FeZn2Cu [P4/mmm] by TM => near-Fermi-level density of states (DOS, window half-width ≈ 0.2 eV) 0.447 states/eV per atom, ⟨vF⟩ 5.081 10⁵ m/s, electron spin polarization in an energy window around EF -33.74 %, maximum local spin moment 2.234 μB
GdInAl3 [I4mm] by PBEsol+SOC (remark: not the ground state) => near-Fermi-level density of states (DOS, window half-width ≈ 0.2 eV) 0.735 states/eV per atom, maximum local spin moment 6.692 μB, maximum absolute local orbital moment 0.171 μB